First-principles data

A free-standing 2D crystal of ordered Sn0.5Ge0.5SSe in P21/m (2-layer) was studied in r2SCAN+rVV10, where its ionization energy equals 6.2 eV.
H(i)^{0} in Ba3RuCu2O9 in P-3m1 (30-atom cell, μ_i = μ_i(pure element)) was studied in DFT-LDA (remark: doubtful: it includes the strain energy of another functional's geometry), where its formation energy equals -1.3 eV.